Calculated properties

| Formula | Space group | Functional | Result |
|---|---|---|---|
| CaZn<sub>2</sub>N<sub>2</sub> | P-3m1 | r²SCAN | magnetic moment 0.0 μB per atom |
| CsCu4S4I | Cmmm | r²SCAN | theoretical band gap 0.0 eV |